Calculated properties

- ZrGeTe4 [Cmc21]: r²SCAN+rVV10 max. phonon frequency 240 1/cm, highest Γ-point LO phonon wavenumber 240 1/cm, phonon band center 125 1/cm, Debye temperature from the first moment of the phonon density of states 239 K, largest phonon DOS gap 40 1/cm, zero-point vibrational energy 23.2 meV atom⁻¹
- LiVP2O7 (lithium vanadium diphosphate) [P2_1]: r²SCAN+U max. phonon frequency 1245 1/cm, highest Γ-point LO phonon wavenumber 1245 1/cm, phonon band center 514 1/cm, Debye temperature from the first moment of the phonon density of states 987 K, largest phonon DOS gap 139 1/cm, zero-point vibrational energy 95.7 meV atom⁻¹
- Ca3Sb2 (tricalcium diantimonide) [P-3m1]: r²SCAN+rVV10 max. phonon frequency 235 1/cm, highest Γ-point LO phonon wavenumber 224 1/cm, phonon band center 131 1/cm, Debye temperature from the first moment of the phonon density of states 252 K, largest phonon DOS gap 0 1/cm, zero-point vibrational energy 24.4 meV atom⁻¹
- SrAl4Sb2O12 [I4/m]: DFT-r2SCAN max. phonon frequency 866 1/cm, highest Γ-point LO phonon wavenumber 860 1/cm, phonon band center 443 1/cm, Debye temperature from the first moment of the phonon density of states 850 K, largest phonon DOS gap 0 1/cm, zero-point vibrational energy 82.4 meV atom⁻¹